Calculated properties

## Al$_{2}$VAsO$_{8}$ (F$\bar{4}$3m, #216)
DFT (r2SCAN) results
electron effective mass m*: 4.72 m₀

## MgHgZn$_{2}$S$_{4}$ (I$\bar{4}$2m, #121)
DFT (PBEsol) results
electron effective mass m*: 0.17 m₀

## ScBi$_{3}$Se$_{2}$Te$_{4}$ (Pm, #6)
rVV10 results
electron effective mass m*: 0.30 m₀

## HfMo2O8 (P-3m1)
vdW-DF results
remark: doubtful: it relaxed to a cell whose proportions differ from the given one's by over 8%
electron effective mass m*: 0.95 m₀

## LiLu2TaO6 (P21/c)
AK13 results
electron effective mass m*: 1.65 m₀

## Fr$_{5}$CuO$_{2}$S (P4/mmm, #123)
r2SCAN+D3(BJ)-ATM results
electron effective mass m*: 0.44 m₀

## Ca$_{2}$Ga$_{4}$SO$_{7}$ (R3m, #160)
WC results
electron effective mass m*: 0.28 m₀

## BeCdGe2P4 (I-4)
DFT (r2SCAN) results
electron effective mass m*: 0.27 m₀

## MgZn7S5Se3 (P3m1)
DFT (r2SCAN) results
electron effective mass m*: 0.18 m₀

## KLa2RuO6 (C2/m)
DFT (r2SCAN) results
remark: not the ground state
electron effective mass m*: 1.25 m₀

## Ba$_{2}$Sr$_{4}$Se$_{3}$Te$_{3}$ (C2/m, #12)
r2SCAN+rVV10 results
remark: doubtful
electron effective mass m*: 0.38 m₀

## Ba$_{3}$Ca$_{2}$SnS$_{6}$ (C2, #5)
DFT (r2SCAN) results
electron effective mass m*: 0.49 m₀

## Ca$_{5}$MgSe$_{6}$ (Cm, #8)
DFT (r2SCAN) results
electron effective mass m*: 0.31 m₀

## AgAsO$_{3}$ (C2/m, #12)
DFT (LDA) results
remark: doubtful: the gap is so narrow that the bands may be inverted
electron effective mass m*: 0.22 m₀

## Rb$_{4}$H$_{3}$I (Pm$\bar{3}$m, #221)
DFT (LDA) results
electron effective mass m*: 0.49 m₀

## CaMg$_{2}$Al$_{2}$Se$_{6}$ (P1, #1)
DFT (PBEsol) results
electron effective mass m*: 0.28 m₀

## monoclinic ordered InSbSe$_{0.5}$S$_{0.5}$Te$_2$ (Cm, no. 8)
r2SCAN+D3(BJ) results
remark: doubtful: the gap is so narrow that the bands may be inverted
electron effective mass m*: 0.24 m₀

## Sr$_{2}$PdH$_{4}$ (I4/mmm, #139)
DFT (PBEsol) results
electron effective mass m*: 0.42 m₀

## Mg4ZnO5 (I4/m)
mTASK results
electron effective mass m*: 0.39 m₀

## SrYAgTe3 (Cmcm)
TASK results
electron effective mass m*: 0.61 m₀

## BVO$_{4}$ (I4$_{1}$/amd, #141)
DFT (r2SCAN) results
electron effective mass m*: 4.21 m₀

## HgCPN (P2$_{1}$/m, #11)
r2SCAN+rVV10 results
electron effective mass m*: 0.85 m₀

## Th$_{3}$Te$_{3}$H$_{3}$IBr$_{2}$ (Cm, #8)
r2SCAN+rVV10 results
remark: doubtful
electron effective mass m*: 2.52 m₀

## Pb$_{5}$S$_{2}$Se$_{2}$Te (R3m, #160)
HISS results
remark: doubtful
electron effective mass m*: 0.16 m₀